| formula | symmetry | system | theory | result |
|---|---|---|---|---|
| (100) D022 Al3Ti surface | No. 139 | 3.8 Å thick film | GGA-PBEsol | mean distance to the nearest neighbour 2.691 Å; distance between the film's outermost nuclei 2.071 Å; shortest distance between two atoms 2.675 Å |
| (100) NiCoSi4 surface | No. 12 | 18.5 Å thick film | GGA-PBEsol | mean distance to the nearest neighbour 2.283 Å; distance between the film's outermost nuclei 16.75 Å; shortest distance between two atoms 2.247 Å |
| ordered Sn0.5Ge0.5Te0.5Se1.5 | - | freestanding sheet | GGA-PBE | mean distance to the nearest neighbour 2.682 Å; height between the outermost atoms 3.373 Å; lattice constant a 3.745 Å; lattice constant b 6.711 Å; mean distance from Se to its 3 nearest neighbours 2.683 Å; mean distance from Te to its 3 nearest neighbours 2.888 Å |
| Ti2Co4AgAl | Cmmm | (100) surface, 12.1 Å film | GGA-PBEsol | mean distance to the nearest neighbour 2.446 Å; distance between the film's outermost nuclei 11.34 Å; shortest distance between two atoms 2.354 Å |
| 4Hb-TaSe2 | No. 194 | freestanding sheet, 1L | PBE+D3(BJ) | mean distance to the nearest neighbour 2.600 Å; height between the outermost atoms 3.335 Å; lattice constant a 3.456 Å |
| (010) ordered Mg0.25Cd0.75O surface | No. 8 | 7.1 Å thick film | GGA-PBE | mean distance to the nearest neighbour 2.051 Å; distance between the film's outermost nuclei 5.735 Å; shortest distance between two atoms 1.906 Å |
| Ni3Al4 | C2/m | (001) surface, 4.5 Å film | GGA-PBEsol | mean distance to the nearest neighbour 2.375 Å; distance between the film's outermost nuclei 2.849 Å; shortest distance between two atoms 2.366 Å |
| (0001) phenacite-type Ge3N4 surface | - | 7.8 Å thick film | GGA-PBE | mean distance to the nearest neighbour 1.813 Å; distance between the film's outermost nuclei 6.899 Å; shortest distance between two atoms 1.740 Å |